First-principles data

1. the reaction SiH(CH3)3* → SiH(CH3)2* + CH3* on Ru(0001) precovered with 9.8 O per nm², 1.02 nm² cell: r2SCAN+rVV10//rev-vdW-DF2 (remark: the same calculation in rev-vdW-DF2 missed its lab check on clean surfaces' barriers; the barrier may be too high, as the path starts above the reactants' lowest state; the layer rearranges into a higher form than its reference, and a lower one may exist; DFT didn't follow the whole path; the clean surface's value is doubtful) ETS(covered) − ETS(clean), both relative to the gas phase -0.09 eV